r2SCAN predicts that Si-doped layered hexagonal AlN with charge-compensating cation vacancies (Si on 6.25%, vacancies on 2.08% of cation sites), layers held flat (epitaxially strained to the (0001) plane of the wurtzite phase at +3% biaxial strain, single Al44Si3N48 SQS) (remark: not checked against measurements) has an energy relative to the wurtzite film of 215.2 meV per formula unit.